Ti4TlAlC2 [P-6m2]
functional: DFT (r2SCAN)
modulus of rigidity (G): 109 GPa
E-modulus: 260 GPa

FeGaO$_{4}$ [P2$_{1}$/c]
functional: DFT (r2SCAN)
modulus of rigidity (G): 108 GPa
E-modulus: 276 GPa